Calculated properties

rock-salt MgO with 4 Be for Mg in 16 formula units (one quasi-random cell, (111) film at -1% biaxial strain, space group P1) was studied in r²SCAN+rVV10 (remark: not checked against measurements; for one orientation of the dopants), where its mean beryllium–ligand distance equals 1.594 Å, its d_min of Be bonds equals 1.547 Å, its Be effective coordination number equals 2.9, its maximum beryllium offset with respect to its site in the ideal structure equals 0.91 Å, its mean magnesium–ligand distance equals 2.068 Å and its d_min of Mg bonds equals 1.961 Å.